First-principles data

derived from G₀W₀@r²SCAN run on B2Li2Se5 [Cmcm] finished: theoretical least direct gap by G0W0, before the exciton = 3.48 eV